Formula; Symmetry; Case; Method; Remark; Result; experimental value
CuThPO; #129; -; r2SCAN; -; E_f -2.19 eV/atom; -
ilmenite-type zinc metagermanate; #148; lithium-on-zinc substitution (LiZn); r²SCAN, against HSE06's band edges; -; "dopant acceptor ionisation energy from the valence-band edge 0.92 eV; min(E_T − E_V, E_C − E_T) for the deepest defect level 0.92 eV"; -
ZnPtV2O8; C2/m; (001) surface, on: cation; r²SCAN+U; -; "energy change upon H₂O adsorption on a metal or metalloid ion -1.77 eV; energy change upon NH₃ adsorption on a metal or metalloid ion -2.16 eV; adsorption energy difference (H₂O minus NH₃) at a metal or metalloid cation site 0.39 eV"; -
Cu3Au-type Pt₃Mn; -; -; r2SCAN; -; "density ρ 17.79 g/cc; E_hull (compound itself excluded from the hull) -40 meV per atom; cohesion energy 5.56 eV/atom; density of states at the Fermi level 0.72 per eV per atom"; -
CsCl-type potassium iodide; -; -; r²SCAN+rVV10; -; compression modulus 17 GPa; bulk modulus 24.2 GPa (8-coordinate, high-pressure phase)
Be₁₂Zn₄PoSe₁₅; #160; spin-restricted; r²SCANh; -; density ρ 4.83 g/cc; -
ordered Hf₀.₈₇₅Ti₀.₁₂₅O₂; #1; -; HSE06; -; calculated band gap with SOC 4.74 eV; -
Sc₂MnO₄(100) surface; #227; another termination; r²SCAN+U; -; γ_surf 1.30 J/m2; -
Cu5Ge; C2/m; -; r2SCAN; -; magnetic moment 0.00 μB per atom; -
aluminium trifluoride; #11; -; r2SCAN; -; magnetic moment 0.00 μB per atom; -
In₂AgCsO₄; #164; -; r²SCANh; -; E_f -1.42 eV/atom; -
RhCaO₃; #148; -; r2SCAN; -; compression modulus 148 GPa; -
MnHf(BO3)2; R-3; -; r²SCAN+U; -; "largest site-resolved magnetic moment 4.34 μB; saturation magnetic polarisation J_s 0.00 T; ferromagnetic stabilization energy relative to the lowest competing magnetic order -1 meV per magnetic atom"; -
ordered Hf₀.₂₅Ti₀.₇₅O₂(211) surface; #13; -; r²SCAN+rVV10; -; γ_surf 1.31 J/m2; -
Cs2Sc11In6; R-3m; -; r²SCAN+rVV10; the magnetic order is undecided; "largest site-resolved magnetic moment 0.44 μB; saturation magnetic polarisation J_s 0.08 T; absolute spin polarisation at the Fermi level 76 %; ferromagnetic stabilization energy relative to the lowest competing magnetic order 0.0 meV per magnetic atom"; -
CsNaZr6Co2P4S4; R-3m; -; r2SCAN; -; "surface energy for the energetically favored orientation and termination 0.28 J/m2; Φ (lowest-energy face, lowest-energy termination) 2.18 eV"; -
ZnBa₃O₄(010) surface; #26; -; r2SCAN; -; IP 3.47 eV; -
Sn₃Hf₂Sc₃(0001) surface; #193; -; r2SCAN; -; molecular CH₄ adsorption energy (DFT, r2SCAN) -0.26 eV; -
Mg₄Ca₂Sr₅O₅N₄; #160; -; HSE06; -; calculated direct band gap 3.43 eV; -
AlMgBO₄; #4; -; r2SCAN; -; E_f -2.99 eV/atom; -
Y₁₈CsN₁₈; #123; -; r²SCAN+rVV10; -; "surface energy weighted by Wulff facet area fractions 0.45 J/m2; fractional area of the dominant set of symmetry-equivalent faces on the Wulff polyhedron 74 %; equilibrium morphology flatness 5.85; elongation of the Wulff shape 1; sphericity of the equilibrium crystal shape 0.56; energy of formation of a 5 nm nanocrystal -1.791 eV/atom"; -
TiK₂S₃; #15; -; r²SCAN+rVV10; -; E_f -1.60 eV/atom; -
BaSrSiO4; P212121; -; r2SCAN; -; "shear modulus μ 50 GPa; E 125 GPa"; -
GdAl; Pbcm; (120) surface; r2SCAN; -; work function 2.85 eV; -
Ta₄Ti₆Hg₄O₂₅; #5; -; r²SCAN+U; -; mass of O₂ liberated in step 1 per unit mass of starting material 2.2 %; -
La3TbAu2As4; R-3m; -; r2SCAN; -; cell volume per atom 25.3 Å³/atom; -
Sc17Co15; Fm-3m; -; r2SCAN; -; compression modulus 93 GPa; -
Be₉Cu₂Pt(111) surface; #115; -; r2SCAN; -; γ_surf 2.39 J/m2; -
IrMo2O6; P42/mnm; -; r2SCAN; -; E_f -1.71 eV/atom; -
GaZn₂Ta(221) surface; #123; -; r2SCAN; -; work function 4.44 eV; -
pyrochlore La2Hf2O7; Fd-3m; -; DD-RSH-CAM with spin-orbit coupling; -; calculated lowest direct band-to-band transition energy minus band gap in DD-RSH-CAM 0.00 eV; -
Bi₂Tl(112̄1) surface; #191; -; r²SCAN+rVV10; -; γ_surf 0.47 J/m2; -